DFT results

SnPd2Mg [Fm-3m] was studied in r2SCAN, from the Fermi surface, where its mean plasma frequency equals 7.56 eV.
CuLi2 [Fmmm] was studied in r2SCAN, where its shear modulus equals 13 GPa and its Young's modulus equals 33 GPa.
Within HSE06, Li2HgTe2 [Fdd2] (carriers: both) is found to have an electron mass in HSE06, in the lightest direction of 0.21 mₑ, an electron mass in HSE06, in the heaviest direction of 0.38 mₑ, an assured density-of-states mass of the electrons in HSE06 of 0.23 mₑ, a complexity factor of the electrons in HSE06 of 0.9, an assured complexity factor of the electrons in HSE06 of 0.9 and a least vertical distance from the electrons' band to the next, near its edge, in HSE06 of 0.09 eV.
Within r2SCAN, TlPb2InSe4 [C2/m] is found to have a computed band gap of 0.42 eV.